hafnium(IV) silicate (I4₁/amd), nitrogen-phosphorus pair (NO–PSi), charge 0, atom: Hf with 1 N at 2.11 Å and 7 O at 2.12 to 2.30 Å, 2.1 Å from the defect
functional: PBEsol ΔSCF on r2SCAN geometries
remark: such values missed their lab check, which had only other elements; the frozen core may make Hf's shifts 10 to 20% too large
core-level Hf 4f binding-energy shift (relative to the perfect crystal): -0.40 eV

amorphous HfO₂ film on amorphous Al₂O₃, Hf atom (bonded to 1 H at 1.98 Å and 6 O at 2.03 to 2.30 Å; bonded to the added H; 5.7 Å into the amorphous HfO2 from the other interface) at interstitial H (charge -1; 4.2 Å into the amorphous HfO2 from the interface) in a stack
functional: HSE06 ΔSCF
remark: atoms' shifts narrowly missed their lab check; one small model of the interface; includes a wider rearrangement of the stack; the frozen core made Hf's shifts 21% too large in test molecules
core-level Hf 4f binding-energy shift (relative to the mean line inside the amorphous HfO2 without the defect): -0.57 eV

HfO₂ on Si(110) with an interfacial SiO₂ layer, Hf atom (bonded to 6 O at 1.97 to 2.34 Å and 1 H at 2.03 Å; bonded to the added H; 1.2 Å into the amorphous HfO2 from the SiO2/HfO2 interface nearest the channel's lower face) at interstitial H (charge -1; 0.6 Å into the amorphous SiO2 from the SiO2/HfO2 interface nearest the channel's lower face) in a stack
functional: r2SCAN ΔSCF on HSE06 geometries
remark: atoms' shifts narrowly missed their lab check; one small model of the interface; a final state kept from drawing electrons into an empty level; the frozen core made Hf's shifts 21% too large in test molecules
core-level Hf 4f binding-energy shift (relative to the mean line inside the amorphous HfO2 without the defect): -0.56 eV

hexagonal lanthanum sesquioxide (P3̄m1), hafnium-strontium pair (HfLa–SrLa), charge 0, on the O site with 4 La at 2.37 to 2.45 Å, atom: Hf with 6 O at 2.08 to 2.20 Å, part of the defect
functional: PBEsol ΔSCF on r2SCAN geometries
remark: such values missed their lab check, which had only other elements; the frozen core may make Hf's shifts 10 to 20% too large
core-level Hf 4f binding-energy shift (relative to Hf on La's site at charge +1): -0.13 eV